At the DFT-HSE06 level, In_Hf in Co2HfSi2 (cobalt hafnium silicide) in #139 (In doping level: 11.1%) shows a DOS near EF (about ±0.4 eV) of 0.277 states/eV per atom.
According to DFT-PBEsol, Mo substituting for Al in V3Al in Pm-3n (1 in 8) has a DOS near EF (about ±0.4 eV) of 1.340 states/eV per atom, a total magnetic moment per cell of 0.000 μ_B and a largest atomic spin magnetic moment of 0.000 μ_B.
At the AM05 level, neutral Ti_i in TiNbC (titanium niobium carbide) in #160 (simulation box of 24 atoms) shows a DOS near EF (about ±0.4 eV) of 0.635 states/eV per atom.
At the r2SCAN+SOC level, Au_Pt in Cu3Au-type TiPt3 (substitution level 1/24) shows a DOS near EF (about ±0.4 eV) of 0.846 states/eV per atom.
At the r2SCAN+D3(BJ)-ATM level, Ge_Sn in Rh-In-Sn compound Rh2In2Sn in #127 (substitution level 1/6) shows a DOS near EF (about ±0.4 eV) of 0.421 states/eV per atom.
According to optB88-vdW, neutral V_Cu in La2PdCuGe2 (lanthanum palladium copper germanide) in #187 (simulation box of 24 atoms) has a DOS near EF (about ±0.4 eV) of 0.654 states/eV per atom.
According to mBEEF, In_Ga in Mn-Rh-Ga compound MnRh6Ga in #47 (substitution level 1/4) has a DOS near EF (about ±0.4 eV) of 0.917 states/eV per atom, a total magnetic moment per cell of 0.001 μ_B and a largest atomic spin magnetic moment of 3.603 μ_B.
According to DFT-HSE06, Lu_La in LaCuO3 (lanthanum copper oxide) in #167 (substitution level 1/8) has a DOS near EF (about ±0.4 eV) of 0.186 states/eV per atom.
At the DFT (LDA) level, NiRh2S4 (nickel rhodium sulfide) in #227 shows a DOS near EF (about ±0.4 eV) of 0.563 states/eV per atom.
According to DFT-PBEsol, Sc4SnC2Se in #187 has a DOS near EF (about ±0.4 eV) of 0.266 states/eV per atom.
According to HSEsol, neutral Pt_i in Zr-Ir-Pt compound Zr4IrPt in #124 (simulation box of 24 atoms) (remark: doubtful: the average over energy may be far from the value at the Fermi level itself, and can even change the other way) has a DOS near EF (about ±0.4 eV) of 0.776 states/eV per atom.
At the EV93 level, Rh2AsSb in P21/c shows a DOS near EF (about ±0.4 eV) of 0.471 states/eV per atom.
According to AM05, the Pt-In-Sn compound Pt9InSn2 in #123 has a DOS near EF (about ±0.4 eV) of 0.458 states/eV per atom.
According to HSE06+D3(BJ), a neutral Se vacancy (site 4 of 4) in Hf3TaS4Se4 in Cm (24-atom cell) has a DOS near EF (about ±0.4 eV) of 0.295 states/eV per atom.
At the AM05 level, Fe_Mo (site 2 of 2) in Mo-Ru compound Mo3Ru5 in #187 (Fe doping level: 16.7%) shows a DOS near EF (about ±0.4 eV) of 0.990 states/eV per atom.
At the optB86b-vdW level, MoB in C2/c shows a DOS near EF (about ±0.4 eV) of 0.440 states/eV per atom.
According to DFT-r2SCAN, the W-Al compound W2Al5 in #127 has a DOS near EF (about ±0.4 eV) of 0.410 states/eV per atom.
At the mBEEF level, Si substituting for C (site 2 of 4) in W2Mo5C7 in P-6m2 (4.76% Si) shows a DOS near EF (about ±0.4 eV) of 0.229 states/eV per atom.
According to r2SCAN+rVV10, Ge2Te in P21/m has a DOS near EF (about ±0.4 eV) of 0.140 states/eV per atom, a Hill shear modulus of 21.47 GPa, a VRH-averaged elastic modulus E of 53.89 GPa and a Poisson's ratio (Hill) of 0.255.
According to DFT-r2SCAN, Hf_Ti in L12 TiAl3 (substitution level 1/8) has a DOS near EF (about ±0.4 eV) of 0.504 states/eV per atom.
At the r2SCAN+SOC level, Se_As in Sc4PAsSb2 in #10 (substitution level 1/4) shows a DOS near EF (about ±0.4 eV) of 0.212 states/eV per atom.
According to HSE12, O_N (site 2 of 5) in Hf3Ti4C2N5 in #160 (O doping level: 20%) (remark: doubtful: the average over energy may be far from the value at the Fermi level itself, and can even change the other way) has a DOS near EF (about ±0.4 eV) of 0.245 states/eV per atom.
According to DFT-r2SCAN, neutral V_Mg in Ba-Mg-Ag compound Ba2MgAg2 in #127 (simulation box of 30 atoms) has a DOS near EF (about ±0.4 eV) of 0.701 states/eV per atom.
According to MS0, the Zr-Mn-Au compound Zr3Mn2Au in #123 has a DOS near EF (about ±0.4 eV) of 0.581 states/eV per atom.
At the DFT-HSE06 level, Zn substituting for Sn in Ba5In2Sn in Fmmm (1 in 4) shows a DOS near EF (about ±0.4 eV) of 0.876 states/eV per atom.
At the TM level, Ru substituting for Rh in TaRhNiCu in I-4m2 (12.5% Ru) shows a DOS near EF (about ±0.4 eV) of 0.484 states/eV per atom.
According to DFT-r2SCAN, Ba2IrRhSb2F2 in #115 has a DOS near EF (about ±0.4 eV) of 0.463 states/eV per atom and a formation energy referenced to the P4/nmm phases of BaRhSbF and BaIrSbF of -1.204 meV per atom.
According to DFT-HSE06, neutral Pd_Bi (site 3 of 3) in Sr-Pd-Ag-Bi compound Sr2Pd3AgBi4 in #115 (simulation box of 30 atoms) has a DOS near EF (about ±0.4 eV) of 0.415 states/eV per atom.
At the DFT-HSE06 level, neutral Sc_Al in Sc-Ta-Al compound ScTaAl4 in #216 (simulation box of 24 atoms) shows a DOS near EF (about ±0.4 eV) of 0.229 states/eV per atom.
According to DFT-PBEsol, the Co-Ni-Ag compound CoNiAg14 in #65 has a DOS near EF (about ±0.4 eV) of 0.551 states/eV per atom, a spin polarisation near the Fermi level of -27.33 %, a Hill shear modulus of 38.09 GPa, a VRH-averaged elastic modulus E of 103.8 GPa, a largest atomic spin magnetic moment of 1.697 μ_B and a formation energy referenced to the I4/mmm phases of NiAg7 and CoAg7 of 0.273 meV per atom.
According to DFT-HSE06, neutral Sr_In (14-fold site) in Sr-In compound SrIn5 in #191 (simulation box of 36 atoms) (remark: doubtful) has a DOS near EF (about ±0.4 eV) of 0.484 states/eV per atom.
According to optB88-vdW, the Sc-Ir-Ga compound ScIrGa2 in #11 has a DOS near EF (about ±0.4 eV) of 0.569 states/eV per atom.